First-principles data

With evGW0@r2SCAN, we obtain for InAlPAs [Pmm2] (+1.5% axial strain in the [001] direction) a calculated smallest direct gap of 1.708 eV.

Calculations on As2GaN3 [P3m1] with HISS (remark: doubtful: it relaxed to a cell whose proportions differ from the given one's by over 8%) yield a calculated band gap of 1.2 eV.

Calculations on ZrCr2Mn [F-43m] with optB88-vdW yield a formation energy of 0.1 eV/atom.

Calculations on Cs2SrCdBi2 [P-4m2] with HSE06 yield an elastic constant C13 of 9.31 GPa, an elastic constant C33 of 21.85 GPa, an elastic constant C44 of 5.79 GPa, a Poisson's ratio (Hill average) of 0.269, a longitudinal speed of sound in a polycrystal of 2.207 km/s and a transverse speed of sound in a polycrystal of 1.241 km/s.